Computed values

Task: estimate the RPBE//rev-vdW-DF2 result for the reaction SiHBr* → SiBr* + H* on Si-terminated C49-TiSi2(021) (axes a < c < b) (remark: not checked against measurements).
Answer: reaction energy (each species adsorbed separately) -0.44 eV